Computed values

Na2AgCu3O6 in C2/m / r²SCAN+U / bulk modulus 67 GPa
3R-InCuO₂ / r²SCAN+U / bulk modulus 139 GPa
LiGeTe₂ in #2 / r²SCAN / bulk modulus 19 GPa
AlHfTe in P4/nmm / r²SCAN+D4 / bulk modulus 93 GPa
AlScY₂N in #123 / r²SCAN / bulk modulus 99 GPa
AlMo₂Nb in #131 / r²SCAN / bulk modulus 212 GPa
Tm₄As₃S₃ in #99 / r²SCAN / bulk modulus 81 GPa
In₅YAs₆ in #8 / r²SCAN / bulk modulus 56 GPa
WTa₃O in #123 / r²SCAN / bulk modulus 256 GPa
PtGeO₄ in #43 / r²SCAN / bulk modulus 236 GPa
BaLi₂SiS₄ in #121 / r²SCAN / bulk modulus 44 GPa
Cd₄SbP₃ in #4 / r²SCAN+rVV10 / bulk modulus 64 GPa